Calculated properties

CoPtNi in P4/nmm; EAM (force field); elastic constant C<sub>44</sub>: 93.17 GPa; Poisson's ratio ν<sub>H</sub> in the Hill approximation: 0.366; polycrystalline longitudinal elastic wave velocity v<sub>l</sub>: 4.309 km s⁻¹; speed of sound (shear waves, polycrystal): 1.979 km s⁻¹; Debye temperature from elastic wave velocities: 289.8 K
zirconia, thin (100)-oriented layer, slab thickness of about 8 Å; DFT-PBEsol; lattice parameter a: 5.054 Å; unit-cell edge length b: 5.073 Å; average nearest-neighbor distance: 2.021 Å; separation of the outermost nuclei along the surface normal: 7.169 Å
Ga2S2Se in Imm2, (100) surface, 3.7 Å film; PBEsol+D3(BJ); EA: 3.7 eV
BaLaAuSi<sub>3</sub> in Amm2, As<sub>Si</sub> (site 1 of 6), substituted fraction x = 1/12; DFT (r2SCAN); ΔE<sub>sub</sub>: -0.9 eV
MoRu<sub>3</sub>(0001) surface in P6<sub>3</sub>/mmc, film thickness 6.4 Å; DFT (r2SCAN); work function: 4.8 eV
YScInN<sub>3</sub>, thin (010)-oriented layer, thickness: approx. 7 Å, indexing: ordered cell; rev-vdW-DF2; ionization potential: 4.2 eV
Fe<sub>4</sub>SeTe<sub>3</sub> in Amm2; PBE+D3(BJ); lattice parameter a: 3.576 Å; unit-cell edge length b: 7.144 Å; c-axis lattice parameter: 12.32 Å; crystallographic density D<sub>x</sub>: 7.226 g/cm³; average nearest-neighbor distance: 2.471 Å; average interlayer distance d: 6.163 Å
rocksalt lithium hydride(110) surface, film thickness 18.3 Å; DFT-PBEsol; surface energy: 0.8 J/m²
zincblende iron mononitride(110) surface, film thickness 10.3 Å; DFT-PBEsol (remark: doubtful); surface energy: 1.7 J/m²
SbP<sub>2</sub> in P2<sub>1</sub>/m, atomically thin sheet, 2 layers thick; PBE+D3(BJ); average nearest-neighbor distance: 2.373 Å; separation of the outermost nuclei along the surface normal: 6.269 Å; average interlayer distance d: 3.748 Å
Sc<sub>2</sub>InN<sub>3</sub>(10-10) surface in P-3m1, film thickness 8.4 Å; DFT (r2SCAN); ionization potential: 3.7 eV
Li<sub>2</sub>TaNbO<sub>6</sub>(11-20) surface in R-3, film thickness 5.2 Å; HSE06@PBE (remark: doubtful: the cells may differ in a second way, such as a distortion that only some of them made, so their differences needn't come from the stated change); calculated E<sub>gap</sub>: 5.6 eV
Cd2ZnS3 in C2, (100) surface, 18.0 Å film; DFT (r2SCAN); ionization potential: 6.3 eV
SiGe in Pmma, neutral Li interstitial, 32-atom cell, Ge-rich; SevenNet-l3i5 (machine-learned potential); energy of formation: -0.1 eV
B20 AuBe, In<sub>Au</sub>, substituted fraction x = 1/16; DFT-PBEsol; lattice parameter a: 4.679 Å; ⟨d<sub>NN</sub>⟩ (dopant site, 7-fold coordination): 2.698 Å; per-atom volume change ΔV/V<sub>0</sub>: 1.229 %
cotunnite-type calcium hydride, neutral O<sub>i</sub>, 48-atom cell, H-rich growth conditions; SevenNet-l3i5 (machine-learned potential); energy of formation: -3.4 eV